First-principles data

[PET-OMat-S (machine-learned potential)] Li2PbGeS4 [I-42m, no. 121]: ΔE_f = -0.83 eV per atom
[HSE06+D3(BJ)] 1T-TiS2 [P-3m1], +2.25% shear strain between [11-20] and [1-100] (remark: without LO-TO splitting): highest phonon wavenumber at q = 0 (without LO–TO splitting) = 415 1/cm
[DFT (PBEsol)] SrNiSi2 (strontium nickel silicide) [R-3m, no. 166]: N(E) within ~0.2 eV of E_F = 0.324 states/eV per atom, average Fermi velocity = 6.279 10⁵ m/s, VRH shear modulus G = 51.92 GPa, isotropic Young's modulus in the Voigt–Reuss–Hill (VRH) scheme = 129.9 GPa, elastic stiffness constant C11 = 198.3 GPa, elastic stiffness constant C12 = 71.16 GPa
[DFT (PBEsol)] HfTa2W3C6 [P4mm]: incompressibility = 349 GPa
[optB86b-vdW] C2H3AgClN [P2_1/m, no. 11]: calculated smallest direct gap = 3.155 eV
[DFT (PBEsol)] Au2Al intermetallic [P-62m, no. 189]: calculated energy gap = 0.00 eV [observed: Au2Al (phase not stated): band gap = 0 eV (metallic, no gap)]
[DFT (PBEsol)] ZrVRu2 [P4/mmm], on the lattice of ZrTaRu2: mean NN distance = 2.703 Å, average V-site bond length (8 nearest neighbors) = 2.637 Å
[r2SCAN+rVV10] GeInSbSe [P3m1, no. 156]: ΔE_f = -0.27 eV per atom
[DFT (PBEsol)] In2GaAl2N5 (indium gallium aluminum nitride) [R3m, no. 160] (remark: doubtful): static dielectric constant κ = 11.4
[HSE06 hybrid DFT] Ti4NbCu3 intermetallic [P4/mmm, no. 123]: calculated energy gap = 0.00 eV
[OFR2] Cr5Ta intermetallic [P6/mmm, no. 191]: N(E) within ~0.2 eV of E_F = 0.841 states/eV per atom
[PBEsol+DMFT] Ti2PtPdGa2 intermetallic [P-6m2, no. 187]: largest long-lived d-shell local moment in the paramagnetic state = 0.226 μ_B, largest instantaneous d-shell magnetic moment = 1.620 μ_B, mass enhancement m*/m = 1.211